First-principles data

At the HSE06 ΔSCF on r²SCAN+rVV10 geometries level, a C atom (in C5H8O2; bonded to H and 2 C) of reacted acetylacetone (enol) (turned into C6H11O2 (with CH3 from the slab, on Si)) on amorphous SiO2 with 2.1 OSiMe3 and 2.1 OH per nm² (coverage 0.69 per nm²) (remark: its lab check passed, but had no case like this; one small patch, and a learned potential made the glass; the surface is metastable, as it has a lower form; other products may be lower) shows an E_B(C 1s) (adsorbate-free surface E_vac = 0, calibrated to one experimental line) of 288.79 eV. At the PBEsol ΔSCF on r²SCAN+rVV10 geometries level, a C atom (in C5H7O2; bonded to 3 H and C; C-C 1.50 Å) of reacted acetylacetone (enol) (split into C5H7O2 (on Hf) and H (on O)) on (1̄11) face of monoclinic-phase HfO₂ hydroxylated to 2.3 terminal and 2.3 bridging OH nm⁻² with 2.3 coadsorbed H₂O nm⁻² (surface concentration Γ = 0.76 nm⁻²) (remark: its lab check passed, but had no case like this; other products may be lower) shows an E_B(C 1s) (adsorbate-free surface E_vac = 0, calibrated to one experimental line) of 290.31 eV. At the RPBE ΔSCF on r²SCAN+rVV10 geometries level, a C atom (in C2H5; bonded to 2 H and C, and to 2 Cu of the surface) of the adsorbed product of the step ZnEt2 → ZnEt* + Et* on pristine copper (110) substrate (surface concentration Γ = 0.93 nm⁻²) (remark: its lab check passed, but had no case like this; the product may have lower forms) shows a C 1s BE (vs. E_F, one-point calibration to experiment) of 283.53 eV. At the HSE06 ΔSCF on r²SCAN+rVV10 geometries level, a C atom (bonded to H, 2 C and Hf; one of 2 alike) of intact adsorbed HfCp(NMe2)3 on hydroxylated m-ZrO₂(1̄11) at a bridging OH coverage of 4.5 nm⁻² (surface concentration Γ = 0.75 nm⁻²) (remark: its lab check passed, but had no case like this; partly dissociated, with a bond stretched by over 18%; at best metastable, as a reacted form is lower; a bond of the surface opens) shows an E_B(C 1s) (adsorbate-free surface E_vac = 0, calibrated to one experimental line) of 288.35 eV.